## Sb2S2Se [C2/m, #12], As_S center (3-fold site), 1-in-12 replacement
DFT (LDA) results
substitution energy E_sub: 1.03 eV

## AuNiBi2 [P-3m1, #164], neutral Bi_Ni center, 36-atom cell, μi = μi(pure element)
mBEEF results
remark: doubtful: it includes the strain energy of another functional's geometry
energy of formation: 1.45 eV